Simulation summary

orthorhombic ordered Cs0.6Li0.4I [Pnma] by r²SCAN => net spin moment 0.00 Bohr magnetons per atom
rhombohedral CoGeS4 [R-3m] by r²SCAN+rVV10 => formation energy from the elements -0.28 eV per atom
trigonal AlSiSe3 [P-31m] by r²SCAN+rVV10 => atomic volume 22.8 A^3/atom
monoclinic ordered K0.75Na0.25AgNO3F [Pm] by r²SCAN => crystallographic density Dx 3.65 g/cm3, E_coh 3.61 eV per atom